Computed values

LAK on r²SCAN geometries run on a-InGaZnO4 obtained at a quenching rate of 270 K ps⁻¹, O atom (bonded to 3 In and 1 Ga; 2.97 Å from the defect) at an O vacancy (charge 0; the missing O was bonded to 2 In, 1 Ga and 1 Zn; nearest metals Ga at 1.6 Å, In at 1.9 Å, Zn at 2.0 Å, In at 2.3 Å and In at 3.6 Å) (remark: such values missed their lab check; a learned potential made the glass) finished: C_Q(¹⁷O) = 1.98 MHz
r2SCAN run on bixbyite In2O3 (space group Ia-3), interstitial Fe, in the lowest form on its migration path (remark: a rival form or path lies close; the supercell may bias an open shell's anisotropy; not checked against measurements) finished: P_min (q = +2, EF at VBM), lowest principal value of the elastic dipole tensor Pij (P > 0 for expansion) = 10.2 eV, intermediate principal value of the elastic dipole tensor (positive = expansive) for charge state +2, Fermi level at the VBM = 10.2 eV, largest principal value of the elastic dipole tensor in charge state +2 with the Fermi level at the VBM (positive for lattice expansion) = 16.5 eV
r2SCAN run on amorphous 2:1:1 indium-gallium-zinc oxide, O atom (bonded to 1 In and 3 Zn; 3.30 Å from the defect) at an O vacancy (charge +2; the missing O was bonded to 1 In, 1 Ga and 2 Zn; nearest metals Zn at 1.9 Å, Ga at 2.0 Å, In at 2.0 Å, Zn at 2.7 Å and Zn at 3.7 Å) (remark: such values missed their lab check; a learned potential made the glass; includes a lasting rearrangement of the glass) finished: C_Q(¹⁷O) = 1.61 MHz, asymmetry parameter η of the electric field gradient tensor = 0.86
r2SCAN run on amorphous 1:3:2 indium-gallium-zinc oxide, Ga atom (bonded to 4 O at 1.80 to 1.89 Å), non-defective cell, melt-quench realization 3 (remark: such values missed their lab check; a learned potential made the glass) finished: C_Q (e²qQ/h) of ⁷¹Ga = 22.1 MHz, asymmetry parameter η of the electric field gradient tensor = 0.49
HSE06 ΔSCF on r²SCAN+rVV10 geometries run on gaseous methoxytrimethylsilane (SiMe3(OMe)), C atom (bonded to 3 H and Si; one of 3 alike), gas phase, single molecule finished: C 1s photoelectron peak position on a vacuum-referenced binding-energy scale calibrated with one experimental line = 289.85 eV, C 1s binding energy shift relative to C bonded to 4 H in gas-phase CH4 = -0.99 eV
HSE06 run on monoclinic hafnium dioxide, Mo interstitial, charge +2, spin 1, about Ci symmetry, nucleus: O with 4 Hf at 2.16 to 2.30 Å, 3.12 Å from the atom with the most spin, mean of 2 alike (remark: the ground state is unsure) finished: ¹⁷O principal hyperfine coupling constant (smallest in magnitude) = -1.72 MHz, ¹⁷O principal hyperfine coupling constant (middle by magnitude) = -1.81 MHz, largest-magnitude principal value of the ¹⁷O hyperfine tensor = -6.42 MHz, core correction A1c to the ¹⁷O Fermi-contact hyperfine coupling = 1.03 MHz
r2SCAN run on CuAu-type In0.5Ga0.5As, As-vacancy-assisted migration of As-site Sb, an ordered alloy, path: the lowest for long-range travel, charge +1 (remark: a rival form or path lies close; it may have changed its form; not checked against measurements) finished: migration energy at +2% biaxial strain in the (001) plane = 2.689 eV
transition-state theory on ωB97M(2)//PBE0-D3(BJ) run on the gas-phase reaction Zr(NMe2)4 → ZrH(NMe2)3 + MeN=CH2 (remark: not checked against measurements; the saddle lies below the separated products) finished: log10 of the high-pressure-limit unimolecular rate constant k∞ in s⁻¹ at 200 °C = -6.1, log10 of the high-pressure-limit unimolecular rate constant k∞ in s⁻¹ at 300 °C = -2.7, log10 of the high-pressure-limit unimolecular rate constant k∞ in s⁻¹ at 400 °C = -0.3
ωB97M-V//ωB97X-D3(BJ) run on gaseous RhF(CO)3, name: tricarbonylfluororhodium finished: Rh 4d component of the MO emptied upon vertical ionization = 81 %, Rh 5s component of the MO emptied upon vertical ionization = 12 %, r.m.s. radius of the orbital that loses an electron on vertical ionisation = 1.2 angstrom
rev-vdW-DF2 run on CH3* + O* → CH2* + OH* on Mo(110) (remark: not checked against measurements) finished: ΔE_rxn (species adsorbed separately) = 0.88 eV
r2SCAN run on cubic ruthenium monosilicide (space group Pm-3m, #221), unsupported 1.77-nm-thick nanosheet with (111) faces, made, 21 atomic layers, Si-terminated on both sides, T = 300 K, transport along [10-1] (remark: not checked against measurements) finished: ballistic Landauer conductance per width = 9.15 G₀/nm, ballistic electrical conductance divided by cross-section area = 0.401 ×10¹⁵ S/m², Sharvin conductance per unit area relative to the bulk value = 0.932, conductivity ratio σ/σ_bulk assuming equal, constant relaxation times = 0.701
optB88-vdW//r²SCAN+rVV10 run on non-crystalline Si3N4 with 4.3 surface NH2 and 4.3 surface NH per square nanometer, reaction [CH3O3S]* + MoCl5 → Cl* + [CH3O3S]MoCl4 at a full inhibitor layer of methanesulfonic acid (bound by MeSO3H + NH2* → CH3SO3* + NH3; 3.4 per nm²), less one molecule per cell,, 1.16 nm² periodic slab model (remark: not checked against measurements; its edge-sharing tetrahedra may be unusually reactive; one patch of a glass that a learned potential made; the slab has a lower form) finished: ΔEr for forming the adsorbed products from the non-interacting reactants = -0.29 eV, energy of the separated products relative to the separated reactants = 0.51 eV
HSE06 (partly with r²SCAN force constants) + T-matrix and Boltzmann transport run on elemental silicon-I, substitutional Se dopant, net charge +2 per defect, number density 1 x 10^20/cm^3, scattering by free charge carriers excluded (remark: the same calculation in r2SCAN missed its lab check on dopants that give free carriers; from a small supercell, whose images affect the defect strongly) finished: suppression of the phonon thermal conductivity at 300 K = 46 %, increase in inverse thermal conductivity at 300 K = 4.9 m K/kW
transition-state theory with Eckart tunneling on PW6B95-D3(BJ)//ωB97X-D3(BJ) run on the gas-phase ligand exchange Nb(CH3O)5 + Si2H6 → NbH(CH3O)4 + CH3OSiH2SiH3 (remark: not checked against measurements) finished: log10(k∞/cm³ molecule⁻¹ s⁻¹) at 100 °C = -19.2, log10(k∞/cm³ molecule⁻¹ s⁻¹) at 200 °C = -18.5, log10(k∞/cm³ molecule⁻¹ s⁻¹) at 300 °C = -18.0, log10(k∞/cm³ molecule⁻¹ s⁻¹) at 400 °C = -17.6
HSE06 on r²SCAN geometries run on amorphous In-Ga-Zn oxide (In:Ga:Zn = 1:4:1), Ga atom (bonded to 4 O; to 5 O without the defect; 3.82 Å from the defect) at an O vacancy (charge +2; the missing O was bonded to 3 Ga; nearest metals Ga at 1.8 Å, Ga at 2.1 Å, Ga at 2.3 Å, In at 2.8 Å and Ga at 3.3 Å) (remark: such values missed their lab check; a learned potential made the glass; includes a lasting rearrangement of the glass) finished: C_Q (e²qQ/h) of ⁷¹Ga = -14.6 MHz
rev-vdW-DF2 run on SiHBr2 on Si-terminated Mo3Si(110) finished: shortest interfacial Br–Mo bond, adsorbate Br to surface Mo = 2.89 angstrom, shortest interfacial Si–Mo bond, adsorbate Si to surface Mo = 2.46 angstrom, shortest Si(adsorbate)–Si(surface) bond length = 2.90 angstrom, Br–Si bond distance in the adsorbate = 2.43 angstrom, Si–H bond distance in the adsorbate = 1.50 angstrom
PBEsol run on Mo substituting for Si at the coincidence interface of tetragonal MoSi2(110) with bcc Ta(110), antisite density one per 1.06 nm², 3:7 coincidence cell, 24.7° rotation, Ta strained by 1.4% and -3.1% (remark: the same calculation in r2SCAN missed its lab check; an idealized interface, with no sites tried inside the Ta; the conductor would break within itself first) finished: antisite-induced change in work of separation (Rice–Wang, per atom, antisite on the Ta fracture surface, negative if embrittling) = 1.28 eV
rev-vdW-DF2 run on reaction NiCl* + H* → Ni* + HCl* on Ni/Si-terminated NiSi(111) (remark: this method puts whole depositions too far uphill) finished: ΔE_rxn (species adsorbed separately) = 1.72 eV
ωB97M(2)//PBE0-D3(BJ) run on gas-phase reaction Ta(NtBu)(NEtMe)3 → Ta(NtBu)(NEtMe)2 + NEtMe (remark: not checked against measurements) finished: ΔH_diss(298 K) of the bond = 389.9 kJ/mol
r²SCAN ΔSCF on r²SCAN+rVV10 geometries run on α-cristobalite SiO2(101) with 4.9 single silanols per nm², N atom (in C7H20HfN3; bonded to 2 C and Hf; one of 2 alike) of the adsorbed product of the step O-Hf(NEtMe)3* + MeNH2 → O-Hf(NHMe)(NEtMe)2* + HNEtMe (earlier: Hf(NEtMe)4 binds at O-H and loses NEtMe as HNEtMe), coverage 0.61 per nm² (remark: its lab check passed, but had no case like this; the product may have lower forms) finished: nitrogen 1s ionisation energy referred to the adsorbate-free surface's vacuum level after calibration against a single measured line = 402.80 eV
r2SCAN run on a-InGaO (In:Ga = 2:1), O atom (bonded to 1 In and 2 Ga; 3.72 Å from the defect) at interstitial H (charge +1; as a hydroxyl; nearest metals Ga at 2.3 Å, Ga at 2.5 Å, In at 2.7 Å, In at 3.1 Å and In at 3.3 Å) (remark: such values missed their lab check; a learned potential made the glass; includes a lasting rearrangement of the glass) finished: C_Q(¹⁷O) = 5.87 MHz, asymmetry parameter η of the electric field gradient tensor = 0.52
CCSD(T)//ωB97X-D3(BJ) run on polar dissociation of an isolated GaFI molecule to GaI⁺ and F⁻ by electron impact (remark: not checked against measurements) finished: thermodynamic threshold energy at 0 K = 9.02 eV
rev-vdW-DF2 run on C in place of one Si atom 5.4 Å below the Sc-terminated ScSi(010) surface, axes c < a < b (remark: run without spin, though it may be magnetic) finished: vertical position of C above the clean surface's outermost atoms = -5.69 angstrom, off-site relaxation distance of carbon = 0.30 angstrom, closest carbon–silicon contact distance = 2.10 angstrom, q_Bader(C) = -2.04 e, maximal displacement magnitude among host atoms = 0.18 angstrom
r²SCAN+rVV10 run on shorted thin-film capacitor of wurtzite-structured GaN(0001) with N-terminated ZrN(111) as top and bottom electrodes, thickness 8 cation planes, B1-ZrN strained in plane to the ferroelectric, atomically sharp interfaces, monodomain (remark: the same calculation in HSE06 missed its lab check; carriers spilled into the film in r2SCAN+rVV10, so barriers and fields reflect a pinned band edge, not the interface; in GaN, electron barriers came out too high and hole barriers too low) finished: EC − EF at the interface that the polarisation points away from = -0.52 eV, Schottky barrier for electrons ΦBn (P toward the contact) = 0.64 eV, p-type Schottky barrier with polarisation pointing away from the interface = 2.83 eV, hole Schottky barrier height with polarization pointing toward the interface = 1.67 eV
HSE06 on r²SCAN geometries run on amorphous In-Ga-Zn oxide (In:Ga:Zn = 1:1:2), O atom (of a hydroxyl; neighbours Zn at 2.03 Å (which has 4 O), Zn at 2.11 Å (5 O), In at 2.18 Å (6 O); H at 0.983 Å; 0.98 Å from the defect) at interstitial H (charge +1; as a hydroxyl; nearest metals In at 2.5 Å, Zn at 2.5 Å, Zn at 2.5 Å, Ga at 2.9 Å and In at 3.2 Å) (remark: such values missed their lab check; a learned potential made the glass) finished: C_Q(¹⁷O) = -5.41 MHz, asymmetry parameter η of the electric field gradient tensor = 0.38
HSE06 run on hexagonal lanthanum(III) oxide, complex of Al at the La position and an O-site vacancy, ground-state configuration in each charge state (remark: the supercell may bias an open shell's anisotropy; not checked against measurements) finished: defect level E(+2/+1) − Ev, hydrostatic strain with ΔV/V₀ = -1.5% = 3.772 eV, defect level E(+2/+1) − Ev, hydrostatic strain with ΔV/V₀ = +1.5% = 3.785 eV, (+2/+1) charge transition level above the VBM at -2% biaxial strain in the (001) plane = 3.806 eV, thermodynamic transition level (+2/+1) relative to the valence band maximum, uniaxial stress along [100] giving -1% strain, energetically preferred orientation = 3.755 eV, thermodynamic transition level (+2/+1) relative to the valence band maximum, uniaxial stress along [100] giving +1% strain, energetically preferred orientation = 3.765 eV
r2SCAN run on a Si dangling bond (backed by two Si and one O) near the interface of HfO2/SiO2 on Si(001) (model 2), 0.5 Å into the Si from interface 1, the upper (001) face of Si against SiO2, total charge +1, reaction: Si-H + H in a bond of the channel → bare Si + H2 (remark: one path at one site in one model; only H's modes are counted; the same calculation in HSE06 missed its lab check) finished: forward-barrier shift from zero-point motion with hydrogen = -0.084 eV, change in forward barrier height due to zero-point energy, deuterated = -0.060 eV, ZPVE correction to the reverse reaction barrier with H = 0.028 eV, zero-point shift of the backward barrier, ²H = 0.020 eV, reaction ZPE change, products minus reactants, with ¹H = -0.112 eV, ZPE(final state) − ZPE(initial state), D isotope = -0.080 eV
PBEsol (partly with r²SCAN force constants) + T-matrix and Boltzmann transport run on rock-salt magnesium monoxide, Br at the O position, net charge +1 per defect, number density 1 x 10^20/cm^3, scattering by free charge carriers excluded (remark: the same calculation in r2SCAN missed its lab check on dopants that give free carriers; the defect's scattering is probably a little low) finished: suppression of the phonon thermal conductivity at 300 K = 31 %, increase in inverse thermal conductivity at 300 K = 8.2 m K/kW
LAK on r²SCAN geometries run on amorphous 2:1:2 indium-gallium-zinc oxide, O atom (bonded to 2 In, 1 Ga and 1 Zn at 1.86 to 2.35 Å), non-defective cell, melt-quench realization 4 (remark: such values missed their lab check; a learned potential made the glass) finished: C_Q(¹⁷O) = -1.61 MHz
r2SCAN run on a-InZnO (In:Zn = 1:1), H atom (of a hydroxyl; nearest O at 0.971 and 2.34 Å; its O has Zn at 2.08 Å (which has 4 O), Zn at 2.08 Å (4 O), Zn at 2.23 Å (4 O)) at interstitial H (charge +1; as a hydroxyl; nearest metals Zn at 2.5 Å, Zn at 2.6 Å, Zn at 2.6 Å, Zn at 2.7 Å and Zn at 2.7 Å) (remark: such values missed their lab check, which had only other elements; a learned potential made the glass; the structure isn't a minimum in HSE06; includes a lasting rearrangement of the glass) finished: ²H quadrupole coupling C_Q (eQV_zz/h) = 0.286 MHz, asymmetry parameter η of the electric field gradient tensor = 0.03
r²SCAN+rVV10 run on pseudomorphic W on bare TaC(100), 1 monolayer finished: surface work function = 4.34 eV, d_min(first layer–C_sub) = 1.98 angstrom, mean Bader charge per first-layer atom = 0.14 e, magnitude of the topmost atomic layer's Hirshfeld magnetic moment per atom (spin only) = 0.00 μB, first moment of the top layer's d-projected DOS relative to EF = 0.13 eV
r²SCAN+rVV10//rev-vdW-DF2 run on CHCHCHC on Si-terminated NbSi2(10-12) (remark: the same calculation in rev-vdW-DF2 missed its lab check) finished: ΔE_form (ref. CH4(g) and H2(g)) = 4.21 eV